Q: What does r2SCAN give for AgAu2Zn8 in Immm?
A: The principal EFG component Vzz at the Au site is 5.77 ×10²¹ V/m², the EFG asymmetry parameter η at the Au site is 0.23, the magnitude of e²qQ/h at the Au site is 76.3 MHz and the maximum gold nuclear quadrupole resonance (NQR) frequency is 38.5 MHz.